Simulation summary

Cs$_2$GeCl$_4$ in Pnma
functional: r2SCAN+rVV10
density: 3.39 g/cm³
energy above competing phases: 9 meV/atom
cohesive energy: 3.35 eV/atom

Ga$_4$As$_2$S$_3$ in Cmc2$_1$, (310)-oriented surface
functional: r2SCAN+rVV10
surface energy: 0.64 J/m²